Formula; Symmetry; System; Theory; Remark; ΔE_sub [eV]
tetragonal Rb2KInF6; -; Si dopant on an In site, substituted fraction x = 1/4; PBEsol; -; -1.2
Hf4Co7Ge6; Im-3m; Pt dopant on a Ge site, substituted fraction x = 1/12; PBEsol; -; 0.8
Zn4S2SeTe; P-4m2; O substituting for S, 1 in 8; vdW-DF2; doubtful: it includes the strain energy of another functional's geometry; -0.5
Al8C3N4; R-3m; Cl dopant on a C site (4-fold site), substituted fraction x = 1/12; r2SCAN+SOC; -; 2.0
AgCu2Cl4; P-42m; Zn substituting for Cu, 1 in 8; r²SCAN; doubtful; -1.9
Ga2B2P3Sb; P1; Se substituting for P (site 2 of 6), 1 in 12; r2SCAN+D3(BJ)-ATM; doubtful: it includes the strain energy of another functional's geometry; 1.2
MgMoPd6; P4/mmm; Cu dopant on a Pd site (next to 4 Mo and 8 Pd), substituted fraction x = 1/24; PBEsol; -; 0.4
Li4WO5; P-1; Pb dopant on a Li site (site 2 of 5), substituted fraction x = 1/16; PBEsol; -; 5.4
TlAuSe; C2/m; Bi dopant on a Se site, substituted fraction x = 1/12; PET-OMat-S (machine-learned potential); doubtful: it relaxed to a cell whose proportions differ from the given one's by over 8%; 1.3
gallium(III) telluride (Ga2Te3); I41md; Si dopant on a Ga site, substituted fraction x = 1/12; PBEsol; -; 1.4
platinum(II) sulfide (PtS); P42/m; Ge dopant on a S site, substituted fraction x = 1/16; r2SCAN+rVV10+SOC; -; 1.9
HfPd; Cmcm; Pt substituting for Pd, 1 in 12; r2SCAN+SOC; doubtful: it includes the strain energy of another functional's geometry; -1.1